Relaxed structures from a DFT study of a Ga vacancy near the interface of Al2SiO5 on GaN(0001)

They can include metastable forms and reference structures, such as a clean host or a free molecule. Learned potentials proposed many of the starting structures, and made any amorphous part.

A periodic cell (Al30Ga74H4N75O76Si15, charge +1), relaxed in r2SCAN:
274
Lattice="11.4785 0 0 -0.4415 11.47 0 0.5053 -0.5656 23.5528" pbc="T T T"
N 0.502 1.645 0.037
N 10.317 7.864 0.02
N 7.112 8.698 0.03
N 9.437 10.886 0.032
N 3.633 0.937 0.055
N 2.716 3.957 0.069
N 8.104 5.579 0.059
N 1.155 10.135 0.068
N 4.804 6.398 0.348
Ga 8.5 0.72 0.495
Ga 5.428 1.482 0.514
N 4.124 7.297 0.484
Ga 10.733 2.999 0.644
Ga 7.614 3.754 0.584
Ga 1.465 5.348 0.602
Ga 9.954 6.028 0.591
Ga 0.693 8.319 0.619
Ga 8.895 9.108 0.614
Ga 5.639 9.832 0.59
Ga 2.256 2.158 0.7
Ga 4.457 4.29 0.72
Ga 6.981 6.986 0.711
Ga 3.051 10.509 0.654
Ga -0.252 11.343 0.708
N 8.501 0.689 2.469
N 5.433 1.458 2.486
N 7.632 3.747 2.529
N 9.859 6.04 2.546
N 2.323 2.201 2.619
N 10.727 2.981 2.585
N 4.54 4.496 2.602
N 1.462 5.307 2.558
N 6.764 6.8 2.599
N 0.604 8.325 2.559
N 8.968 9.098 2.574
N 5.861 9.889 2.577
N 2.801 10.624 2.607
N -0.309 11.371 2.622
N 3.678 7.576 2.744
Ga 6.746 0.183 3.182
Ga 3.675 0.928 3.219
Ga 8.951 2.461 3.174
Ga 5.881 3.22 3.208
Ga 2.747 4.008 3.229
Ga 11.182 4.776 3.205
Ga 8.097 5.523 3.208
Ga 4.972 6.314 3.241
Ga 1.939 7.077 3.237
Ga 10.309 7.833 3.193
Ga 7.186 8.625 3.211
Ga 1.044 10.102 3.23
Ga 9.382 10.882 3.2
Ga 0.556 1.691 3.252
Ga 4.109 9.336 3.255
N 6.749 0.188 5.145
N 8.951 2.464 5.129
N 5.862 3.227 5.148
N 3.655 0.941 5.175
N 0.561 1.694 5.196
N 2.763 3.995 5.174
N 11.169 4.76 5.155
N 8.082 5.526 5.154
N 4.993 6.275 5.188
N 1.876 7.06 5.205
N 10.291 7.834 5.155
N 7.184 8.595 5.165
N 4.101 9.371 5.22
N 1.012 10.119 5.187
N 9.388 10.889 5.155
Ga 11.596 -0.096 5.824
Ga 8.511 0.688 5.793
Ga 5.418 1.448 5.798
Ga 2.33 2.21 5.822
Ga 10.713 2.98 5.786
Ga 7.631 3.737 5.779
Ga 4.535 4.505 5.798
Ga 1.448 5.282 5.812
Ga 9.852 6.048 5.777
Ga 6.745 6.804 5.793
Ga 3.661 7.569 5.796
Ga 0.573 8.342 5.833
Ga 8.954 9.099 5.792
Ga 5.861 9.872 5.814
Ga 2.772 10.625 5.842
N 8.512 0.688 7.746
N 5.399 1.457 7.746
N 10.711 2.979 7.741
N 7.619 3.734 7.731
N 4.516 4.508 7.746
N 9.849 6.045 7.726
N 6.726 6.801 7.741
N 11.583 -0.096 7.795
N 2.317 2.204 7.792
N 1.448 5.278 7.762
N 3.657 7.564 7.758
N 0.576 8.361 7.796
N 8.951 9.095 7.751
N 5.851 9.869 7.772
N 2.756 10.618 7.811
Ga 8.07 5.536 8.314
Ga 6.736 0.194 8.362
Ga 3.651 0.923 8.419
Ga 0.534 1.694 8.395
Ga 8.952 2.47 8.375
Ga 5.838 3.245 8.365
Ga 2.761 4.004 8.397
Ga 11.164 4.761 8.361
Ga 4.957 6.286 8.401
Ga 1.901 7.066 8.4
Ga 10.287 7.829 8.38
Ga 7.181 8.583 8.377
Ga 4.085 9.328 8.433
Ga 9.366 10.87 8.42
Ga 0.999 10.137 8.485
N 8.078 5.546 10.245
N 6.72 0.222 10.296
N 8.953 2.485 10.343
N 5.82 3.262 10.312
N 11.17 4.756 10.317
N 1.898 7.066 10.345
N 10.306 7.818 10.33
N 7.165 8.567 10.321
N 3.64 0.917 10.393
N 0.505 1.687 10.368
N 2.742 4.003 10.366
N 4.942 6.265 10.366
N 4.079 9.305 10.398
N 9.319 10.864 10.395
N 0.983 10.167 10.516
Ga 7.602 3.789 10.843
Ga 5.405 1.467 10.931
Ga 2.287 2.204 10.886
Ga 1.439 5.303 10.95
Ga 9.833 6.04 10.855
Ga 6.721 6.779 10.888
Ga 5.857 9.876 10.905
Ga 8.455 0.708 10.969
Ga 10.702 3.004 10.969
Ga 4.505 4.509 11.024
Ga 0.582 8.324 10.975
Ga 8.921 9.037 11.025
Ga 11.485 -0.069 11.056
Ga 3.648 7.528 11.12
Ga 2.821 10.596 11.121
H 9.068 8.827 12.534
O 6.055 10.246 12.638
O 7.562 3.818 12.695
O 9.78 5.677 12.709
O 6.819 6.409 12.684
O 5.443 1.804 12.801
O 2.223 2.075 12.756
O 0.912 8.184 12.823
O 11.06 0.354 12.925
O 8.342 1.044 12.855
O 11.095 3.154 12.887
O 4.15 4.168 12.89
O 1.178 5.476 12.852
O 3.552 7.109 12.911
O 3.284 10.478 12.911
Al 7.105 2.244 13.387
Al 0.595 1.765 13.504
Al 11.144 4.835 13.459
Al 8.168 5.427 13.484
Al 3.856 2.248 13.585
Al 2.105 6.715 13.772
Al 9.489 0.159 13.931
Si 0.509 8.847 14.248
Si 6.414 10.043 14.152
O 8.103 10.078 14.199
Al 6.327 7.041 14.287
Si 4.235 4.788 14.41
Si 2.823 10.832 14.392
O 1.278 10.254 14.463
O 8.105 7.029 14.626
O 10.463 8.903 14.618
O 3.446 0.93 14.691
O 5.907 8.629 14.726
O 8.688 4.479 14.874
O 5.51 5.612 14.854
Al 8.801 8.602 14.961
O 7.125 2.336 15.064
O 4.047 3.277 15.107
O 2.895 5.525 15.062
O 1.13 7.57 15.146
O 6.383 -0.284 15.16
O 0.738 1.68 15.182
O 11.184 5.23 15.246
O 9.717 0.686 15.541
O 3.471 10.285 15.865
Si 9.747 4.74 15.974
Al 0.937 0.721 16.541
Si 6.611 2.418 16.528
Al 11.552 6.747 16.466
Al 5.469 -0.319 16.603
O 8.623 8.944 16.646
Al 3.48 2.382 16.659
O 5.217 1.547 16.813
O 10.073 3.331 16.771
O 1.737 3.478 16.857
Al 2.71 5.022 16.867
O 9.695 6.096 16.915
O 0.668 10.489 16.918
Al 9.432 1.482 17.002
O 6.553 3.894 17.125
O 2.572 0.942 17.279
O 1.445 6.145 17.443
Al 2.568 10.624 17.418
O 7.692 1.606 17.521
O 3.868 6.718 17.549
Al 11.692 3.201 17.622
O 6.737 6.943 17.557
O 11.132 8.057 17.578
O 3.918 3.896 17.693
O 6.513 10.146 17.793
O 11.249 1.37 17.867
Si 8.097 9.713 17.917
Al 8.443 6.764 18.105
Si 0.339 9.381 18.076
O 4.148 10.849 18.209
O 9.306 -0.318 18.3
Si 5.312 7.009 18.27
O 1.987 9.047 18.274
Al 2.389 7.298 18.45
Al 5.484 4.065 18.459
O 11.279 4.139 19.014
O 8.316 8.447 19.03
O 8.785 5.36 19.244
O 4.94 8.35 19.19
Al 5.432 10.25 19.213
Al 10.703 0.17 19.266
O 9.149 2.588 19.298
O 5.437 5.655 19.272
O 11.176 10.192 19.28
Al 7.504 1.85 19.38
O 6.196 2.993 19.648
Si 9.76 4.12 19.596
O 6.931 0.234 20.001
O 2.292 6.958 20.1
O 10.706 0.933 20.902
Al 8.105 8.345 20.887
Al 5.857 5.955 20.966
O 6.54 7.537 21.048
Al 4.705 8.336 21.057
O 5.455 9.955 21.054
O 10.14 3.79 21.21
O 9.51 7.479 21.24
O 8.123 10.068 21.19
O 1.856 -0.405 21.302
O 7.698 2.145 21.308
O 1.447 2.558 21.283
O 2.43 4.706 21.252
O 11.631 5.949 21.29
O 4.634 2.494 21.425
O 0.452 8.584 21.441
Si 2.638 6.311 21.538
O 4.302 6.617 21.495
O 3.14 9.023 21.479
Si 6.77 10.876 21.483
Al 9.473 2.161 21.583
Si 6.211 2.972 21.56
Al 0.492 4.245 21.562
Al 0.893 0.958 21.733
O 6.474 4.573 21.679
Al 3.085 3.167 21.771
Si 10.977 7.308 21.816
Si 1.685 9.57 21.863
H 4.081 0.355 22.588
H 8.576 5.058 22.594
H 9.943 10.269 22.565
N 7.223 -0.269 23.206
N 2.241 6.475 23.225
N 9.489 1.953 23.448
N 6.344 2.721 23.442
N 11.73 4.159 23.486

A periodic cell (Al30Ga74H4N75O76Si15, net moment 3 μB), relaxed in r2SCAN:
274
Lattice="11.4785 0 0 -0.4415 11.47 0 0.5053 -0.5656 23.5528" pbc="T T T"
N 3.599 0.949 0.039
N 0.489 1.648 0.047
N 7.134 8.687 0.045
N 2.705 3.985 0.062
N 8.123 5.556 0.058
N 10.262 7.865 0.056
N 1.107 10.138 0.082
N 9.413 10.877 0.069
Ga 8.452 0.698 0.498
Ga 5.394 1.507 0.489
Ga 10.711 2.994 0.638
Ga 7.596 3.743 0.553
Ga 4.5 4.47 0.575
Ga 1.44 5.362 0.569
Ga 9.933 6.015 0.584
Ga 6.834 6.877 0.634
N 4.392 7.228 0.585
Ga 0.636 8.323 0.614
Ga 5.55 9.794 0.592
Ga 3.01 10.518 0.62
Ga 2.251 2.202 0.678
Ga 8.904 9.103 0.696
Ga -0.275 11.359 0.718
N 8.477 0.686 2.481
N 5.407 1.464 2.477
N 7.612 3.751 2.516
N 4.527 4.523 2.531
N 1.438 5.313 2.548
N 2.303 2.217 2.608
N 10.705 2.98 2.588
N 9.847 6.043 2.556
N 6.758 6.815 2.573
N 0.57 8.34 2.57
N 8.943 9.107 2.622
N 5.839 9.88 2.569
N 2.771 10.639 2.6
N -0.331 11.381 2.637
N 3.635 7.602 2.958
Ga 6.724 0.194 3.166
Ga 3.65 0.952 3.201
Ga 0.543 1.704 3.247
Ga 8.925 2.467 3.164
Ga 5.848 3.239 3.162
Ga 2.754 4.025 3.182
Ga 11.161 4.77 3.196
Ga 8.08 5.529 3.183
Ga 5.002 6.283 3.191
Ga 10.28 7.828 3.207
Ga 7.16 8.611 3.211
Ga 1.018 10.115 3.234
Ga 9.362 10.899 3.217
Ga 1.831 7.059 3.254
Ga 4.1 9.428 3.28
N 6.73 0.194 5.137
N 8.934 2.471 5.126
N 5.843 3.241 5.121
N 2.754 4.006 5.147
N 8.065 5.533 5.142
N 3.638 0.95 5.165
N 0.549 1.703 5.196
N 11.157 4.765 5.152
N 4.975 6.289 5.159
N 1.86 7.067 5.21
N 10.277 7.84 5.167
N 7.166 8.602 5.168
N 4.083 9.384 5.228
N 0.996 10.128 5.192
N 9.374 10.897 5.168
Ga 11.581 -0.082 5.83
Ga 8.494 0.699 5.791
Ga 5.402 1.464 5.782
Ga 2.319 2.226 5.811
Ga 10.696 2.986 5.782
Ga 7.61 3.745 5.763
Ga 4.52 4.514 5.781
Ga 1.437 5.274 5.806
Ga 9.836 6.047 5.772
Ga 6.731 6.809 5.784
Ga 3.651 7.573 5.802
Ga 0.555 8.356 5.84
Ga 8.937 9.106 5.796
Ga 5.853 9.883 5.817
Ga 2.75 10.644 5.847
N 8.504 0.696 7.744
N 5.388 1.47 7.732
N 10.703 2.986 7.737
N 7.608 3.742 7.72
N 4.508 4.518 7.733
N 9.841 6.048 7.721
N 6.715 6.807 7.733
N 11.572 -0.088 7.801
N 2.309 2.215 7.785
N 1.441 5.281 7.754
N 3.65 7.569 7.753
N 0.572 8.368 7.796
N 8.94 9.101 7.754
N 5.84 9.879 7.767
N 2.746 10.628 7.809
Ga 8.062 5.542 8.311
Ga 6.725 0.209 8.353
Ga 3.644 0.935 8.418
Ga 0.527 1.705 8.396
Ga 8.943 2.481 8.373
Ga 5.829 3.256 8.363
Ga 2.758 4.012 8.4
Ga 11.157 4.766 8.363
Ga 4.951 6.289 8.406
Ga 1.895 7.067 8.399
Ga 10.28 7.832 8.375
Ga 7.167 8.588 8.375
Ga 4.075 9.336 8.431
Ga 9.354 10.876 8.429
Ga 0.99 10.147 8.489
N 8.078 5.557 10.239
N 6.715 0.236 10.277
N 8.951 2.497 10.337
N 5.817 3.274 10.31
N 11.17 4.762 10.316
N 1.9 7.063 10.337
N 10.311 7.821 10.316
N 7.151 8.576 10.315
N 3.638 0.923 10.389
N 0.504 1.697 10.365
N 2.744 4.011 10.37
N 4.941 6.267 10.367
N 4.073 9.306 10.387
N 9.31 10.864 10.411
N 0.978 10.175 10.51
Ga 7.601 3.802 10.847
Ga 5.403 1.475 10.935
Ga 2.287 2.212 10.892
Ga 9.834 6.047 10.86
Ga 6.72 6.786 10.895
Ga 5.848 9.891 10.899
Ga 8.444 0.721 10.97
Ga 10.7 3.012 10.98
Ga 4.505 4.515 11.048
Ga 1.437 5.307 10.965
Ga 0.586 8.326 10.965
Ga 8.914 9.027 11.02
Ga 11.483 -0.058 11.062
Ga 3.645 7.531 11.124
Ga 2.819 10.598 11.122
H 9.028 8.678 12.503
O 6.003 10.349 12.612
O 7.568 3.843 12.695
O 9.79 5.685 12.708
O 6.833 6.417 12.685
O 8.344 1.097 12.841
O 5.445 1.826 12.793
O 2.229 2.099 12.756
O 0.964 8.177 12.787
O 11.073 0.382 12.917
O 11.098 3.164 12.892
O 4.158 4.175 12.916
O 1.186 5.464 12.868
O 3.568 7.088 12.905
O 3.297 10.435 12.893
Al 7.101 2.275 13.395
Al 0.609 1.782 13.518
Al 11.14 4.841 13.486
Al 8.184 5.442 13.504
Al 3.862 2.251 13.605
Al 2.137 6.685 13.792
Al 9.493 0.203 13.913
O 8.126 10.11 14.031
Si 6.439 10.09 14.103
Si 0.542 8.833 14.209
Al 6.345 7.055 14.29
Si 4.263 4.78 14.447
O 1.316 10.229 14.447
Si 2.861 10.806 14.382
O 10.484 8.899 14.491
O 8.122 7.051 14.625
O 5.934 8.661 14.641
O 3.462 0.903 14.651
O 8.728 4.486 14.879
O 5.543 5.616 14.858
Al 8.823 8.65 14.863
O 7.07 2.41 15.062
O 4.065 3.268 15.136
O 2.934 5.53 15.103
O 1.143 7.555 15.115
O 6.447 -0.268 15.158
O 0.778 1.703 15.191
O 11.186 5.247 15.263
O 9.708 0.764 15.502
O 3.529 10.275 15.849
Si 9.752 4.752 16.019
O 8.646 9.261 16.437
Al 0.077 6.746 16.454
Al 5.571 -0.359 16.637
Al 1.015 0.767 16.561
Si 6.623 2.427 16.552
Al 3.554 2.401 16.735
O 5.247 1.527 16.828
O 10.106 3.352 16.814
O 1.779 3.492 16.928
Al 2.762 5.04 16.95
O 0.735 10.525 16.885
Al 9.46 1.425 17.038
O 9.689 6.105 16.955
O 6.582 3.885 17.195
O 2.643 0.953 17.294
O 1.439 6.151 17.443
Al 2.626 10.62 17.4
O 7.706 1.568 17.489
O 11.147 8.112 17.471
Al 0.239 3.211 17.667
O 3.861 6.627 17.692
O 6.71 6.819 17.672
O 3.98 3.889 17.752
Si 8.136 9.709 17.846
O 6.518 10.13 17.758
O 11.301 1.37 17.87
Si 0.369 9.404 18.018
Al 8.433 6.728 18.233
O 2.009 9.04 18.239
O 4.186 10.806 18.216
O 9.319 -0.271 18.284
Si 5.319 6.896 18.447
Al 2.356 7.292 18.487
Al 5.545 4.057 18.568
O 8.415 8.438 18.824
O 11.31 4.074 19.112
Al 5.462 10.154 19.215
O 11.22 10.201 19.235
Al 10.725 0.159 19.261
O 9.174 2.507 19.274
O 8.814 5.282 19.263
O 4.95 8.306 19.257
Al 7.544 1.725 19.354
O 5.431 5.592 19.487
O 6.218 2.833 19.631
Si 9.756 4.041 19.62
O 6.973 0.114 19.972
O 2.094 6.984 20.124
O 10.702 0.877 20.92
Al 4.648 8.306 21.112
O 5.369 9.957 21.092
O 10.099 3.705 21.237
O 1.823 -0.424 21.311
O 7.712 1.987 21.295
O 1.438 2.534 21.279
O 2.296 4.723 21.253
O 11.469 5.93 21.309
O 6.382 7.499 21.266
O 9.372 7.467 21.309
O 8.035 9.938 21.304
O 4.628 2.662 21.397
Al 5.747 5.861 21.378
Si 6.267 2.936 21.492
Al 0.432 4.236 21.538
O 6.743 4.478 21.5
Si 2.505 6.335 21.548
O 4.136 6.605 21.464
O 0.339 8.594 21.483
O 3.063 8.993 21.498
Si 6.723 10.833 21.499
Al 9.464 2.078 21.606
Al 0.885 0.948 21.741
Al 7.907 8.235 21.704
Al 3.043 3.216 21.763
Si 10.864 7.304 21.837
Si 1.613 9.548 21.871
H 4.041 0.355 22.573
H 8.59 5 22.59
H 9.928 10.24 22.602
N 7.174 -0.292 23.233
N 2.125 6.484 23.223
N 6.342 2.709 23.396
N 9.472 1.916 23.469
N 11.702 4.143 23.487
N 5.569 5.732 23.505

A periodic cell (Al30Ga74H4N75O76Si15, charge +2, net moment 1 μB), relaxed in r2SCAN:
274
Lattice="11.4785 0 0 -0.4415 11.47 0 0.5053 -0.5656 23.5528" pbc="T T T"
N 3.632 0.936 0.046
N 0.497 1.646 0.025
N 10.315 7.864 0.013
N 7.108 8.7 0.039
N 9.435 10.886 0.023
N 2.707 3.953 0.061
N 8.098 5.58 0.054
N 1.149 10.138 0.065
N 4.729 6.512 0.416
Ga 8.505 0.727 0.481
Ga 5.429 1.475 0.508
Ga 10.726 2.999 0.626
Ga 7.616 3.75 0.571
Ga 1.454 5.341 0.587
Ga 9.952 6.027 0.579
N 4.001 7.344 0.62
Ga 0.678 8.324 0.605
Ga 8.898 9.112 0.604
Ga 5.66 9.856 0.573
Ga 3.039 10.515 0.632
Ga 2.246 2.15 0.689
Ga 4.442 4.254 0.708
Ga 6.988 6.988 0.703
Ga -0.258 11.347 0.699
N 8.505 0.69 2.458
N 5.432 1.455 2.481
N 7.634 3.747 2.52
N 1.466 5.305 2.549
N 9.864 6.041 2.537
N 2.323 2.201 2.608
N 10.729 2.979 2.571
N 4.541 4.498 2.586
N 6.769 6.798 2.593
N 0.606 8.327 2.551
N 8.969 9.1 2.566
N 5.864 9.892 2.569
N 2.801 10.622 2.594
N -0.307 11.371 2.614
N 3.686 7.573 2.926
Ga 6.758 0.193 3.18
Ga 3.673 0.936 3.215
Ga 0.554 1.691 3.248
Ga 8.955 2.46 3.169
Ga 5.891 3.21 3.201
Ga 2.745 4.001 3.229
Ga 11.176 4.767 3.2
Ga 8.111 5.515 3.205
Ga 10.3 7.834 3.19
Ga 7.194 8.627 3.209
Ga 1.04 10.107 3.23
Ga 9.384 10.885 3.197
Ga 5.041 6.252 3.271
Ga 1.861 7.054 3.265
Ga 4.133 9.418 3.284
N 6.75 0.187 5.139
N 8.952 2.464 5.122
N 5.862 3.229 5.139
N 11.173 4.761 5.146
N 8.083 5.525 5.147
N 10.295 7.833 5.148
N 9.39 10.888 5.149
N 3.656 0.938 5.168
N 0.562 1.694 5.188
N 2.766 3.993 5.167
N 4.992 6.276 5.193
N 1.883 7.06 5.207
N 7.186 8.594 5.159
N 4.102 9.367 5.223
N 1.014 10.118 5.181
Ga 11.595 -0.094 5.825
Ga 8.514 0.689 5.794
Ga 5.42 1.447 5.799
Ga 2.329 2.206 5.824
Ga 10.713 2.979 5.787
Ga 7.633 3.735 5.78
Ga 4.534 4.493 5.809
Ga 1.448 5.27 5.82
Ga 9.855 6.046 5.778
Ga 6.758 6.807 5.802
Ga 3.664 7.568 5.827
Ga 0.568 8.349 5.841
Ga 8.958 9.1 5.794
Ga 5.873 9.874 5.824
Ga 2.765 10.63 5.852
N 8.513 0.687 7.742
N 5.4 1.456 7.741
N 10.713 2.977 7.736
N 7.62 3.732 7.726
N 4.517 4.506 7.746
N 9.851 6.043 7.722
N 6.727 6.799 7.74
N 8.952 9.093 7.747
N 11.585 -0.098 7.791
N 2.319 2.203 7.787
N 1.45 5.277 7.759
N 3.658 7.562 7.766
N 0.578 8.359 7.793
N 5.852 9.867 7.77
N 2.758 10.616 7.809
Ga 8.073 5.532 8.319
Ga 6.738 0.195 8.365
Ga 3.654 0.923 8.423
Ga 0.535 1.692 8.397
Ga 8.953 2.469 8.377
Ga 5.841 3.243 8.37
Ga 2.762 4.001 8.403
Ga 11.164 4.759 8.365
Ga 4.96 6.282 8.413
Ga 1.899 7.064 8.411
Ga 10.287 7.826 8.384
Ga 7.183 8.581 8.382
Ga 4.087 9.33 8.444
Ga 9.367 10.869 8.421
Ga 0.999 10.136 8.491
N 8.079 5.543 10.245
N 6.721 0.22 10.293
N 8.954 2.483 10.34
N 5.821 3.259 10.312
N 11.171 4.754 10.315
N 1.898 7.063 10.348
N 10.308 7.815 10.329
N 7.166 8.565 10.321
N 3.642 0.915 10.391
N 0.507 1.685 10.364
N 2.743 4.001 10.366
N 4.943 6.262 10.368
N 4.08 9.302 10.4
N 9.32 10.862 10.391
N 0.984 10.164 10.513
Ga 7.603 3.787 10.848
Ga 5.407 1.464 10.937
Ga 2.288 2.202 10.889
Ga 9.834 6.037 10.86
Ga 6.723 6.777 10.893
Ga 5.858 9.875 10.909
Ga 8.456 0.706 10.969
Ga 10.703 3.001 10.971
Ga 4.506 4.505 11.032
Ga 1.439 5.3 10.957
Ga 0.582 8.322 10.98
Ga 8.923 9.035 11.025
Ga 11.486 -0.07 11.056
Ga 3.649 7.526 11.126
Ga 2.821 10.594 11.125
H 9.071 8.823 12.533
O 6.052 10.25 12.638
O 7.563 3.813 12.698
O 9.781 5.672 12.71
O 6.818 6.402 12.684
O 5.445 1.801 12.804
O 2.225 2.069 12.755
O 0.914 8.183 12.823
O 11.064 0.348 12.92
O 8.344 1.039 12.852
O 11.097 3.15 12.883
O 4.149 4.163 12.892
O 1.177 5.473 12.853
O 3.552 7.102 12.912
O 3.282 10.471 12.911
Al 7.109 2.238 13.392
Al 0.597 1.761 13.504
Al 11.144 4.828 13.463
Al 8.169 5.422 13.488
Al 3.857 2.243 13.588
Al 2.105 6.71 13.776
Al 9.492 0.147 13.923
Si 0.508 8.845 14.249
Si 6.413 10.039 14.152
O 8.102 10.07 14.195
Al 6.324 7.035 14.288
Si 4.233 4.783 14.413
Si 2.821 10.828 14.392
O 1.276 10.252 14.465
O 8.103 7.018 14.626
O 10.461 8.9 14.615
O 3.449 0.925 14.692
O 5.907 8.624 14.722
O 8.698 4.468 14.872
O 5.509 5.606 14.856
Al 8.8 8.593 14.953
O 7.136 2.33 15.07
O 4.045 3.273 15.11
O 2.892 5.52 15.064
O 1.129 7.567 15.147
O 6.385 -0.286 15.159
O 0.738 1.683 15.182
O 11.19 5.22 15.25
O 9.723 0.677 15.53
O 3.47 10.281 15.865
Si 9.752 4.733 15.976
Al 0.94 0.724 16.539
Si 6.618 2.421 16.532
Al 11.552 6.745 16.466
Al 5.463 -0.318 16.595
O 8.618 8.923 16.642
Al 3.483 2.381 16.662
O 5.225 1.548 16.82
O 10.068 3.33 16.79
O 1.732 3.475 16.868
Al 2.702 5.018 16.866
O 9.699 6.093 16.912
O 0.666 10.491 16.922
Al 9.437 1.472 16.985
O 6.555 3.897 17.13
O 2.574 0.941 17.28
O 1.443 6.144 17.449
Al 2.567 10.623 17.417
O 7.707 1.623 17.533
O 3.868 6.724 17.542
Al 11.689 3.201 17.636
O 6.735 6.943 17.553
O 11.131 8.055 17.579
O 3.916 3.897 17.694
O 6.515 10.147 17.788
O 11.245 1.37 17.869
Si 8.098 9.713 17.903
Al 8.445 6.774 18.084
Si 0.337 9.38 18.076
O 4.147 10.85 18.206
O 9.311 -0.322 18.284
Si 5.31 7.013 18.262
O 1.985 9.047 18.276
Al 2.391 7.3 18.443
Al 5.48 4.073 18.456
O 11.28 4.137 19.036
O 8.32 8.45 19.02
O 8.782 5.374 19.242
O 4.942 8.353 19.189
Al 5.433 10.251 19.203
Al 10.705 0.165 19.256
O 5.429 5.662 19.273
O 11.175 10.187 19.285
Al 7.497 1.859 19.383
O 9.145 2.595 19.36
Si 9.756 4.139 19.607
O 6.196 3.014 19.661
O 6.936 0.238 19.997
O 2.326 6.969 20.101
O 10.706 0.934 20.892
Al 8.112 8.347 20.857
Al 5.86 5.963 20.959
O 6.549 7.541 21.046
Al 4.706 8.339 21.047
O 5.456 9.958 21.049
O 10.133 3.821 21.227
O 9.508 7.478 21.241
O 8.126 10.066 21.191
O 1.863 -0.398 21.3
O 7.677 2.142 21.323
O 1.442 2.565 21.274
O 2.44 4.711 21.253
O 11.656 5.964 21.288
O 4.628 2.477 21.428
O 0.455 8.591 21.437
Al 9.465 2.175 21.542
Al 0.49 4.25 21.542
Si 2.65 6.314 21.537
O 4.317 6.625 21.533
O 3.147 9.029 21.497
Si 6.771 10.876 21.472
Si 6.198 2.975 21.553
Al 0.888 0.961 21.717
O 6.428 4.581 21.718
Al 3.082 3.163 21.756
Si 10.98 7.314 21.805
Si 1.686 9.577 21.855
H 4.083 0.361 22.579
H 8.576 5.061 22.588
H 9.942 10.271 22.555
N 7.22 -0.281 23.207
N 2.247 6.479 23.232
N 9.486 1.956 23.424
N 6.341 2.716 23.446
N 11.727 4.162 23.476
